Computed values

We ran DFT (r2SCAN) on Sc3Y2Ga2N7 (R3m) (+2.4% biaxial strain in the (0001) plane) and found that its volume is 12.2 Å³/atom.